According to RPBE//rev-vdW-DF2, the reaction Ru(dmbd)(CO)3* → Ru(CH3C(CH)C(CH2)CH3)(CO)3* + H* on Ru(0001) precovered with 7.5 O per nm² (1.59 nm² cell, dmbd: 2,3-dimethylbutadiene) (remark: it binds differently on the clean surface) has a coverage-induced shift of the transition-state energy from its clean-surface value, both relative to the gas phase of 1.97 eV.

At the optB88-vdW//rev-vdW-DF2 level, the reaction Mo((CH3)3CN)2Cl2* → Mo(CH3C(CH2)(CH3)N)((CH3)3CN)Cl2* + H* on Mo(110) precovered with 6.8 N per nm² (slab cell with a surface area of 1.75 nm²) (remark: the same calculation in rev-vdW-DF2 missed its lab check on clean surfaces' barriers; the surface itself rearranges; the layer rearranges into a higher form than its reference, and a lower one may exist; the clean surface's cell may differ in width) shows a coverage-induced shift of the transition-state energy from its clean-surface value, both relative to the gas phase of 2.45 eV.